When Zn4Cd6SeSTe8 [P1] (+0.5% biaxial strain in the (001) plane) is calculated with PBEsol, the V/N is 30.1 Å³/atom.
We ran HSE06 on Sr4SnS5 [I4/m] and found that its calculated E_g (direct) is 2.282 eV.